## alpha-GaN, (V(N) + Ge(Ga)) complex, charge +1, spin 1/2, about C3v symmetry
DD-PBE0 on HSE06 geometries results
total spin population on the Ga atoms: 0.32 electrons
total spin population on the Ge atoms: 0.30 electrons
total spin population on the N atoms: 0.38 electrons